{"compound": "I3ClF12", "space_group": "Cm", "method": "PET-MAD-S 1.6+D3(BJ) (machine-learned potential)", "arithmetic mean of the Voigt and Reuss shear moduli [GPa]": 7.63, "VRH Young's modulus [GPa]": 20.36, "frequency of the highest optical mode at Γ in the computed cell [cm-1]": 675.5, "mixing energy relative to IF3 and ClF3 in the Cmc21 structure [meV/atom]": 7.593, "ν_H": 0.334}
{"compound": "NiSBr", "space_group": "Pmmn", "system": "sheet, 1 layer", "method": "rev-vdW-DF2", "vacuum work function [eV]": 5.6}